DFT results

transition-state theory on rev-vdW-DF2//r²SCAN+rVV10 (no better than guessing on published processes) run on Ru(0001), with a quarter layer of O in hcp hollows (2×2) versus amorphous HfO2 with 6.7 OH per nm², initial uptake of tetrakis(dimethylamido)hafnium with no inhibitor, gas-phase precursor at a pressure of 10 Pa (remark: this method missed its lab check on sticking probabilities; first steps on ideal surfaces, not a film's selectivity; one patch of a glass that a learned potential made; this approach missed its lab check on selectivity; uptake on O-covered Ru may be too high) finished: log10 of the uptake rate on O-covered Ru over that on HfO2 (150 °C) = 0.0, log10 of the uptake rate on O-covered Ru over that on HfO2 (250 °C) = 0.0, log10 of the uptake rate on O-covered Ru over that on HfO2 (350 °C) = 0.2